1. clean amorphous InGaZnO₄ surface, surface O atom (bonded to O, Zn and In; 2.6 Å below the adsorbate-free surface's top heavy atom) beside reacted F2 (split into F (on Ga and Zn) and F (on Zn)), adsorbate coverage of 0.86 per nm²: HSE06 ΔSCF on r2SCAN+rVV10 geometries (remark: its lab check passed, but had no case like this; one small patch, and a learned potential made the glass; other products may be lower) BE(O 1s) relative to E_vac of the surface prior to adsorption (single-line experimental calibration) 538.30 eV, O 1s BE shift from the substrate signal 2.25 eV
2. OH-terminated amorphous SiO₂ (4.1 OH nm⁻²), N atom (in a molecule with no bond to the surface; bonded to 2 C and Mo; one of 4 alike) of intact adsorbed Mo(NMe2)4, adsorbate coverage of 0.69 per nm²: r2SCAN on r2SCAN+rVV10 geometries (remark: one small patch, and a learned potential made the glass; the surface is metastable, as it has a lower form; at best metastable, as a reacted form is lower) atoms-in-molecules (AIM) charge on N in the ground state -1.17 e, QTAIM charge of N in the presence of the core hole, including the hole's charge -1.15 e, change in adsorbate Bader electron population from the ground state to the core-hole state (overestimates electron transfer) 0.07, range of initial-state N 1s core-level shifts among like atoms (max − min) 0.10 eV
3. (111) surface of iridium with 25% of its fcc hollows occupied by oxygen in a 2×2 superstructure, Si atom (bonded to O and 3 C) of intact adsorbed SiMe3(OMe), adsorbate coverage of 0.98 per nm²: RPBE ΔSCF on r2SCAN+rVV10 geometries (remark: its lab check passed, but had no case like this; a bond of the surface opens) Si 2p3/2 binding energy (referenced to the Fermi level, calibrated to one measured line) 100.62 eV
4. F solute at the Σ5(210)[001] STGB in bcc Mo, areal solute density 1/0.89 nm⁻²: DFT (r2SCAN) (remark: not checked against measurements) surface segregation energy from a substitutional site in bulk Mo, solute left at its as-cleaved site (negative if bound) -5.14 eV